rev-vdW-DF2 run on MoBr₄ on Mo(110) with 10.7 preadsorbed Si atoms per nm², 1.12 nm² cell (remark: this method missed its lab check on clean surfaces) finished: energy of adsorption (negative = exothermic) = -2.56 eV
r2SCAN+rVV10 run on NF₃ adsorption on chlorinated rutile-phase TiO₂(110) (2.6 Cl_t and 2.6 Cl_br per nm²), coverage 0.87 per nm², intact (remark: not checked against measurements; depends on the slab's thickness) finished: adsorption energy, defined as E(adsorbate/surface) − E(surface) − E(free adsorbate) = -0.50 eV
RPBE//rev-vdW-DF2 run on AlClI₂ adsorbate on NiAl(100), Al-terminated (remark: the same calculation in rev-vdW-DF2 missed its lab check; some starts fell apart, so it may be short-lived) finished: energy of adsorption (negative = exothermic) = -2.05 eV, E_form using solid Al and HCl, HI and H₂ gases as references = -4.79 eV
RPBE//rev-vdW-DF2 run on IrCl(CO)3 adsorbed on Ir(111) precovered with 7.8 Si per nm², 1.03 nm² cell (remark: the same calculation in rev-vdW-DF2 missed its lab check on clean surfaces; a bond is so stretched that an adsorbate may be little more than its pieces; it may split as it lands) finished: energy of adsorption (negative = exothermic) = -0.91 eV, shift in adsorption energy vs. the clean surface (positive if weaker) = 0.64 eV
RPBE//rev-vdW-DF2 run on RhCl₃ on Rh(111) with 11.9 preadsorbed H atoms per nm², 1.01 nm² cell (remark: the same calculation in rev-vdW-DF2 missed its lab check on clean surfaces) finished: energy of adsorption (negative = exothermic) = -1.86 eV
r2SCAN+rVV10 run on CoCp2 adsorbed on Si0.5Ge0.5(100), with OH on each dimer's Si and H on its Ge, on alternate sides of the row, coverage 0.82 per nm², intact (remark: not checked against measurements; one random arrangement of the alloy) finished: adsorption energy, defined as E(adsorbate/surface) − E(surface) − E(free adsorbate) = -0.78 eV
r2SCAN+rVV10//rev-vdW-DF2 run on (CH3)2NNH2 adsorbed on Ru(0001) precovered with 2.9 tmm per nm², 1.02 nm² cell, tmm: trimethylenemethane (remark: the same calculation in rev-vdW-DF2 missed its lab check on clean surfaces) finished: energy of adsorption (negative = exothermic) = -0.87 eV, shift in adsorption energy vs. the clean surface (positive if weaker) = 1.19 eV
HSE06-D3//r2SCAN+rVV10 run on CH₄ on (2×2)-reconstructed GaAs(100) terminated in As–S bonded pairs, coverage 0.78 per nm², intact (remark: not checked against measurements) finished: adsorption energy, defined as E(adsorbate/surface) − E(surface) − E(free adsorbate) = -0.23 eV